First-principles data

Within scalar-relativistic r2SCAN, a free pair of neutral lutetium and osmium atoms (lowest electronic state found, positive if the Os end is positive) is found to have a dipole moment at R = 1.6 Å of -3.30 D, a dipole moment at R = 1.8 Å of -3.60 D and a dipole moment at R = 2 Å of -3.25 D.
gaseous Se(NEtMe)(OH) (name: (ethylmethylamido)(hydroxo)selenium) was studied in r2SCAN-D4//ωB97X-D3(BJ) (remark: not checked against measurements), where its first vertical ionization energy equals 8.27 eV, its adiabatic electron affinity (EA_a) equals 0.50 eV and its vertical detachment energy (VDE) of the anion equals 1.87 eV.
Within dielectric-dependent range-separated hybrid r2SCAN, Cr_B defect in a freestanding h-BN monolayer (remark: such values missed their lab check) is found to have a (0/+) defect level above the top of the valence band of 0.83 eV, an absolute (+1/0) transition level (vacuum level = 0) of -7.02 eV, a (-/0) defect level above the top of the valence band of 6.08 eV and an absolute (0/-1) transition level (vacuum level = 0) of -1.76 eV.
Within PBE0-D3(BJ)//ωB97X-D3(BJ), the process e⁻ + Mo(OH)3 → Mo(OH)2⁻ + OH (DEA, gas phase) (remark: not checked against measurements) is found to have a thermodynamic energy threshold E_thr at 0 K of 3.76 eV.
Substitutional Mn in Ge (germanium) (net spin 4 μB at charge -1 and 5 μB at charge -2) was studied in HSE (remark: such values missed their lab check), where its reorganisation energy λ for q = -1, starting at the q = -2 equilibrium geometry equals 0.05 eV, its Huang-Rhys parameter for charge state -1, from the relaxed geometry of charge state -2 equals 4.9, its effective vibrational energy ħΩ of the charge -1 state along the -1/-2 configuration coordinate equals 10 meV, its reorganisation energy λ for q = -2, starting at the q = -1 equilibrium geometry equals 0.06 eV, its Huang-Rhys parameter for charge state -2, from the relaxed geometry of charge state -1 equals 5.9 and its effective vibrational energy ħΩ of the charge -2 state along the -1/-2 configuration coordinate equals 11 meV.
Within r2SCAN-D4//ωB97X-D3(BJ), the gas-phase dissociation MoOCl(NEtMe) → MoCl(NEtMe) + O (remark: not checked against measurements; a ground state's spin is unsure) is found to have a BDE at 0 K of 6.66 eV.
MoF6 adsorbed on a full inhibitor layer of acetic acid (bound by AcOH + NH2* → C2H3O2* + NH3; 4.3 per nm²) on amorphous Si3N4 with 4.3 NH2 and 4.3 NH per nm² (1.16 nm² cell) was studied in r2SCAN+rVV10 (remark: not checked against measurements; one patch of a glass that a learned potential made; the slab has a lower form), where its adsorption energy of the intact molecule, negative when bound equals -0.59 eV.
Bromine trapped by the aluminum vacancy in tetragonal CuAl2 (copper dialuminide) (space group I4/mcm) was studied in r2SCAN+rVV10 on rescaled r2SCAN geometries (remark: not checked against measurements; the small cell strains the interstitial, raising its energy), where its base-10 logarithm of the number of vacancies per host atom needed to bind half of the bromine atoms at 100 °C equals -29.6, its base-10 logarithm of the number of vacancies per host atom needed to bind half of the bromine atoms at 400 °C equals -16.9 and its base-10 logarithm of the number of vacancies per host atom needed to bind half of the bromine atoms at 800 °C equals -11.0.